According to HISS, N_O (site 2 of 3) in orthorhombic Sr2Cu3O5 (Cmmm) (sublattice concentration 1/20) has an electronic density of states near the Fermi level (within about 0.4 eV) of 0.125 states/eV per atom. According to PBEsol, cubic nickel disilicide (NiSi2) (Fm-3m) has an electronic density of states near the Fermi level (within about 0.4 eV) of 0.325 states/eV per atom. According to r²SCAN+rVV10, In_Si in tetragonal NbNiSi (P4/nmm) (sublattice concentration 1/8) has an electronic density of states near the Fermi level (within about 0.4 eV) of 0.687 states/eV per atom. According to v2-sregTM, hexagonal Sc2SnN (P6_3/mmc) has an electronic density of states near the Fermi level (within about 0.4 eV) of 0.339 states/eV per atom. According to PBEsol, Ga substituting for Ge in Ti2GeN (R-3m) (1 in 7) has an electronic density of states near the Fermi level (within about 0.4 eV) of 0.627 states/eV per atom. At the PBEsol level, neutral Va_Ga (next to 2 As and 2 N) in monoclinic Ga2NAs (Cm) (cell size N_atoms = 32) shows an electronic density of states near the Fermi level (within about 0.4 eV) of 0.214 states/eV per atom. At the r2SCAN level, tetragonal PdAuIn4 (P4/mmm) shows an electronic density of states near the Fermi level (within about 0.4 eV) of 0.353 states/eV per atom. At the TM level, Cd_Ag (next to 6 Ag and 6 Co) in trigonal Co5Ag2Cu (P3m1) (25% Cd doping) shows an electronic density of states near the Fermi level (within about 0.4 eV) of 0.774 states/eV per atom, a spin polarization near the Fermi level of -59.32 %, a cell spin magnetic moment of 17.05 μB and a max. atomic spin moment ms of 1.818 μB. According to WC, La3TiPd12 (P4/mmm) has an electronic density of states near the Fermi level (within about 0.4 eV) of 0.306 states/eV per atom. At the HSE06 level, neutral Pt_Zn (9-fold site) in monoclinic Y2PtZn5 (P2_1/m) (cell size N_atoms = 32) shows an electronic density of states near the Fermi level (within about 0.4 eV) of 0.415 states/eV per atom. At the PBEsol level, Pt_Rh in cubic MnRhCoGe (F-43m) (sublattice concentration 1/8) shows an electronic density of states near the Fermi level (within about 0.4 eV) of 0.418 states/eV per atom, a spin polarization near the Fermi level of 24.85 %, a cell spin magnetic moment of 41 μB and a max. atomic spin moment ms of 3.382 μB. According to HSE06, trigonal Y3ZnGa3Ge2 (P31m) has an electronic density of states near the Fermi level (within about 0.4 eV) of 0.289 states/eV per atom. At the HSE06 level, Ir_Pt (next to 2 Ag and 10 Pt) in hexagonal Pt13Ag3 (P-6m2) (sublattice concentration 1/26) shows an electronic density of states near the Fermi level (within about 0.4 eV) of 0.706 states/eV per atom. At the PBEsol level, Bi substituting for Si in Co2HfSi2 (I4/mmm) (10% Bi) shows an electronic density of states near the Fermi level (within about 0.4 eV) of 0.620 states/eV per atom. At the r2SCAN level, Ge_Ti in MoSi2-type Ti2Pd (sublattice concentration 1/18) shows an electronic density of states near the Fermi level (within about 0.4 eV) of 0.736 states/eV per atom. At the PBEsol level, Ta_Zr in trigonal MgZrPd (P31m) (sublattice concentration 1/9) shows an electronic density of states near the Fermi level (within about 0.4 eV) of 0.855 states/eV per atom.